Calculated properties

crystal  symmetry  system  method  remark  result
4H-silicon carbide  -  S substitutional on C next to a vacancy on the Si sublattice, hk pair with h on the C sublattice and k on the Si sublattice, net magnetic moment 2 μB when the charge is 0 and 1 μB when it is -1  HISS  the spin is unsure; such barriers missed their lab check, and real ones can be far lower  Marcus-theory energy barrier to electron capture, initial charge 0 0.57 eV; Marcus barrier for hole capture in charge state -1 1.72 eV
hafnium oxide  Pca21  Si substitutional on Hf, net spin moment: 1 μB for charge +1, 0 μB for charge 0  HISS  the carrier changes its orbital on the way; such barriers missed their lab check, and real ones can be far lower  Marcus-theory energy barrier to electron capture, initial charge +1 1.80 eV; Marcus barrier for hole capture in charge state 0 0.02 eV
beta-Ga2O3  C2/m  As on Ga's site, on the Ga site with 6 O neighbours at a mean 2.00 Å, net spin 1 μB at charge +1 and 0 μB at charge 0, in a metastable form at charge +1  r2SCAN meta-GGA  one charge is never the lowest (negative U); such barriers missed their lab check, and real ones can be far lower  Marcus-theory energy barrier to electron capture, initial charge +1 0.00 eV